First-principles data

When YFe2Ga2B in P4/mmm is calculated with r²SCAN, the nearest-neighbour Fe–B distance is 2.00 Å, the nearest-neighbour Fe–Ga distance is 2.49 Å and the nearest-neighbour Y–B distance is 2.73 Å. We ran r²SCAN on K4Ac3BiO8 in R-3m and found that its nearest-neighbour Bi–O distance is 2.48 Å, its nearest-neighbour Ac–O distance is 2.51 Å and its nearest-neighbour K–O distance is 2.86 Å. When CaLa2Au8 in C2/m is calculated with r²SCAN, the dNN(Au–Au) is 2.63 Å, the nearest-neighbour Ca–Au distance is 3.07 Å and the nearest-neighbour La–Au distance is 3.08 Å. When Ba2Ag5Sn3 in Ibam is calculated with r²SCAN, the nearest-neighbour Ag–Sn distance is 2.76 Å and the nearest-neighbour Ba–Ag distance is 3.49 Å. When CaAg4Al4 in I4/m is calculated with r²SCAN, the nearest-neighbour Ag–Al distance is 2.56 Å and the nearest-neighbour Ca–Ag distance is 3.34 Å. We ran r²SCAN on Ba2MgIr4Si4 in Cmcm and found that its nearest-neighbour Ir–Si distance is 2.32 Å, its nearest-neighbour Mg–Ir distance is 2.82 Å and its nearest-neighbour Ba–Si distance is 3.42 Å. We ran r2SCAN+rVV10 on Ba4AsPCl2 in P2/m and found that its nearest-neighbour Ba–P distance is 3.18 Å, its nearest-neighbour Ba–As distance is 3.21 Å and its nearest-neighbour Ba–Cl distance is 3.36 Å. When KBiGa2I6 in R3 is calculated with r2SCAN+rVV10, the nearest-neighbour Bi–I distance is 3.07 Å, the nearest-neighbour Ga–I distance is 3.14 Å and the nearest-neighbour K–I distance is 3.46 Å. We ran r²SCAN on Pd2AuZn in Fm-3m and found that its nearest-neighbour Pd–Au distance is 2.71 Å and its nearest-neighbour Pd–Zn distance is 2.71 Å. We ran r2SCAN+rVV10 on K2CaYbP2 in P-4m2 and found that its nearest-neighbour Ca–P distance is 2.84 Å, its nearest-neighbour Yb–P distance is 2.84 Å and its nearest-neighbour K–P distance is 3.23 Å. We ran r²SCAN on BaLaAlO4 in P21/m and found that its nearest-neighbour Al–O distance is 1.76 Å, its nearest-neighbour La–O distance is 2.40 Å and its nearest-neighbour Ba–O distance is 2.63 Å. When Zr4AuGaC2 in P-6m2 is calculated with r²SCAN, the nearest-neighbour Zr–C distance is 2.30 Å, the nearest-neighbour Zr–Au distance is 2.96 Å and the nearest-neighbour Zr–Ga distance is 2.97 Å. We ran r2SCAN+rVV10 on Sc3SeBr4Cl3 in P3m1 and found that its nearest-neighbour Sc–Cl distance is 2.50 Å, its nearest-neighbour Sc–Se distance is 2.60 Å and its nearest-neighbour Sc–Br distance is 2.65 Å. We ran r²SCAN on YPd12Bi3 in P4/mmm and found that its dNN(Pd–Pd) is 2.86 Å, its nearest-neighbour Pd–Bi distance is 2.87 Å and its nearest-neighbour Y–Pd distance is 2.90 Å. We ran r²SCAN on Zr2TiAuO in P4/mmm and found that its nearest-neighbour Ti–O distance is 2.04 Å, its nearest-neighbour Zr–O distance is 2.23 Å and its nearest-neighbour Zr–Au distance is 3.03 Å. When Ca2PbUO6 in R3 is calculated with r²SCAN, the nearest-neighbour U–O distance is 2.09 Å, the nearest-neighbour Ca–O distance is 2.30 Å and the nearest-neighbour Pb–O distance is 2.43 Å. When BaPdZnSi2 in I-4m2 is calculated with r²SCAN, the dNN(Si–Si) is 2.54 Å, the nearest-neighbour Pd–Si distance is 2.56 Å, the nearest-neighbour Zn–Si distance is 2.56 Å and the nearest-neighbour Ba–Si distance is 3.36 Å. We ran r2SCAN+U on VOF2 (vanadium oxydifluoride) in P1 and found that its nearest-neighbour V–O distance is 1.63 Å and its nearest-neighbour V–F distance is 1.89 Å. When Ca3LaAs3 in P213 is calculated with r2SCAN+rVV10, the nearest-neighbour Ca–As distance is 2.94 Å and the nearest-neighbour La–As distance is 2.97 Å. When C18H14N4O2 in P-1 is calculated with r2SCAN+rVV10, the nearest-neighbour H–N distance is 1.02 Å, the nearest-neighbour C–H distance is 1.08 Å, the nearest-neighbour C–O distance is 1.23 Å, the nearest-neighbour C–N distance is 1.33 Å and the dNN(C–C) is 1.39 Å. We ran r²SCAN on La10S19 in P42/n and found that its dNN(S–S) is 2.13 Å and its nearest-neighbour La–S distance is 2.90 Å. When SmOs2B2 in Fddd is calculated with r²SCAN, the nearest-neighbour Os–B distance is 2.08 Å and the nearest-neighbour Sm–B distance is 2.82 Å. When C28H32CdN2O4P2S4 in P-1 is calculated with r2SCAN+rVV10, the nearest-neighbour N–Cd distance is 2.41 Å. We ran r²SCAN on SmRu2 in P63/mmc and found that its dNN(Ru–Ru) is 2.59 Å and its nearest-neighbour Sm–Ru distance is 3.10 Å.